[one-shot HSE06 on r2SCAN+rVV10 orbitals and geometries] free-standing (001) slab of polar orthorhombic (Pca21) HfO2 with 6 cation layers, c as the polar axis, each termination takes up 2 H2O per cell of area 26 Å², terminations named for their as-cleaved polarity (remark: not checked against measurements; the film left that phase as it relaxed, and what it became depends on the search): surface excess energy per unit area relative to the parent crystal and gaseous H2O at 0 K, averaged over both sides = -0.140 J/m^2, E_rel w.r.t. monoclinic P21/c bulk and H2O(g) at 0 K = 33.6 meV per cation
[LDA on r2SCAN+rVV10 geometries] a free-standing (001) film of 3 cation layers cut from polar orthorhombic (Pca21) ZrO2, polar axis c, bare (remark: not checked against measurements; includes the effect of the field from its faces' net charge; it may have no barrier to the lower form; only metastable): slab energy in excess of the bulk crystal divided by the total area of both surfaces = 2.316 J/m^2, energy above the bulk monoclinic (P21/c) polymorph = 1326.6 meV per cation